Calculated properties

1. Sc3GaN4(0 1 0) (space group C2/m, no. 12), 7.8 Å film: mBEEF (remark: doubtful: it includes the strain energy of another functional's geometry) γ_surf 2.66 J m⁻²
2. CaPdCuGa2(1 0 0) (space group I-4m2, no. 119), 8.5 Å film: r2SCAN+SOC γ_surf 1.06 J m⁻²
3. Hf2MoPtSi2 (space group Pmc21), Ga substituting for Si (site 1 of 2), 1 in 8: PET-OMat-S (machine-learned potential) substitution energy E_sub 0.89 eV
4. RhPt2Cu5 (space group I4/mmm, no. 139), neutral Cu-on-Pt antisite, 32-atom cell: PBEsol DOS near E_F (about ±0.4 eV) 0.798 states/eV per atom
5. Mg4Au3Ga (space group P4/mmm, no. 123): OFR2 DOS near E_F (about ±0.2 eV) 0.285 states/eV per atom
6. Ta4MoCr (space group P4/mmm), (110) surface, 11.2 Å film: r2SCAN γ_surf 2.72 J m⁻²
7. MgPd2As(0 0 1) (space group Cmcm, no. 63), 10.8 Å film: PBEsol DOS near E_F (about ±0.2 eV) 0.520 states/eV per atom
8. InGa3P2Sb2 (space group P-4m2, no. 115), neutral P-on-In antisite, 32-atom cell, from the pure elements: PBEsol ΔE_f 2.09 eV
9. BaAuSn(11-20) (space group P-6m2, no. 187), 4.9 Å film: HSE06 (remark: doubtful) DOS near E_F (about ±0.2 eV) 0.244 states/eV per atom
10. A-type lanthanum oxide, substitutional Ge impurity at the O site (6-fold site), 1 in 18: PBEsol net spin magnetisation per cell 2.001 μB
11. α-zinc orthovanadate, substitutional Ir impurity at the Zn site (site 2 of 2), 1 in 6: PBEsol net spin magnetisation per cell 1 μB, largest local magnetic moment (spin contribution) 0.203 μB
12. HfZr3SeTe7 (space group Pm, no. 6), neutral missing Te atom (site 5 of 7), 24-atom cell: r2SCAN+D3(BJ) DOS near E_F (about ±0.4 eV) 0.393 states/eV per atom
13. L12 PtNi3, substitutional Au impurity at the Ni site, 1 in 24: HSE12s (remark: doubtful: the cell isn't fully relaxed) DOS near E_F (about ±0.4 eV) 0.273 states/eV per atom, spin polarization near the Fermi level -41.45 %, net spin magnetisation per cell 27.38 μB, largest local magnetic moment (spin contribution) 1.410 μB
14. RbAu3Si(11-20) (space group R3m, no. 160), 6.8 Å film: SevenNet-0 (machine-learned potential) γ_surf 0.45 J m⁻²
15. Au2AgIn2 (space group Pmmn), (100) surface, 9.2 Å film: OFR2 E_vac − E_F 4.47 eV
16. RbInAs (space group C2/m, no. 12), substitutional Si impurity at the In site, 1 in 12: HSE06 theoretical largest eigenvalue gap in the neighborhood of the Fermi level 0.539 eV, theoretical electronic gap between occupied and empty levels 0.000 eV
17. MgCdSn2O6 (space group R3, no. 146): TASK theoretical bandgap 3.43 eV
18. Pt3Al (space group I4/mcm): r2SCAN-L DOS near E_F (about ±0.4 eV) 0.516 states/eV per atom
19. Sc3NiAl3Si2(10-10) (space group P-62m, no. 189), 5.7 Å film: PBEsol E_vac − E_F 3.69 eV
20. Ge3Si (space group Cmcm, no. 63), neutral Cu in an interstitial position, 32-atom cell, Ge-rich: r2SCAN ΔE_f 1.95 eV
21. BaSrTe2 (space group P4/mmm), (110) surface, 10.2 Å film: HSE06 EA 2.29 eV
22. YPt2In (space group P21/m, no. 11): PET-MAD-S 1.6 (machine-learned potential) volume per atom 20.2 A^3/atom
23. V3B2 (space group P4/mbm), Ni substituting for V (12-fold site), 16.7% Ni: r2SCAN DOS near E_F (about ±0.4 eV) 0.575 states/eV per atom
24. InSeS (space group P21/c, no. 14), substitutional Hg impurity at the In site, 1 in 8: r2SCAN substitution energy E_sub 2.20 eV
25. Mn6Co5Ni(0 0 1) (space group Immm, no. 71), 18.0 Å film: HISS (remark: doubtful: the cells may be in different spin or electronic states, so their differences needn't come from the stated change) E_vac − E_F 4.12 eV
26. Ti4CoGe3(1 0 1) (space group I4/mcm, no. 140), 6.6 Å film: r2SCAN E_vac − E_F 3.96 eV
27. Mg5Rh4Ga2 (space group P-1, no. 2): PBEsol formation enthalpy -0.50 eV/atom
28. Ti4InSiC2 (space group P-6m2, no. 187), substitutional Ge impurity at the C site, 1 in 8: SCAN+rVV10 (remark: doubtful: it includes the strain energy of another functional's geometry) substitution energy E_sub 3.71 eV
29. In3CuAl3Ge2 (space group P-62m, no. 189): HSE12s theoretical bandgap 0.00 eV
30. LiSrBi (space group P4/nmm), (100) surface, 12.0 Å film: PBEsol IP 3.48 eV
31. GaGe2Bi(1 1 0) (space group I-42d, no. 122), 4.2 Å film: TM E_vac − E_F 4.25 eV
32. GeSi5 (space group P2/c), (001) surface, 12.3 Å film, hydrogen-capped: PET-OMat-S (machine-learned potential) (remark: doubtful: the cells may differ in a second way, such as a distortion that only some of them made, so their differences needn't come from the stated change) surface formation energy with respect to the bulk and H2 molecules 0.257 J m⁻²